DFT results

tetragonal ordered Sr$_{0.25}$Ca$_{0.75}$Ag (space group P4/mmm, No. 123) / r2SCAN meta-GGA / density: 5.057 g/cm³ / mean distance to the nearest neighbour: 3.210 Å / lattice constant a: 5.310 Å / lattice constant c: 7.445 Å / mean distance from Ag to its 14 nearest neighbours: 3.458 Å
monoclinic AlTe (space group C2/m, No. 12) / r2SCAN+D3(BJ) / density: 4.096 g/cm³ / mean distance to the nearest neighbour: 2.609 Å / mean distance from Al to its 4 nearest neighbours: 2.641 Å
U3RuRh2Sn3 (space group P-6) / DFT (PBEsol) / density: 12.65 g/cm³ / mean distance to the nearest neighbour: 2.785 Å / lattice constant a: 7.231 Å / lattice constant c: 3.993 Å / mean distance from Ru to its 9 nearest neighbours: 2.863 Å / mean distance from Rh to its 9 nearest neighbours: 2.857 Å
monoclinic Pd$_{5}$PtSn$_{8}$ (space group P2/m, No. 10) / DFT (PBEsol) / density: 9.557 g/cm³ / mean distance to the nearest neighbour: 2.699 Å / lattice constant a: 7.358 Å / lattice constant b: 4.253 Å / lattice constant c: 9.627 Å / β of the conventional cell: 104.7 °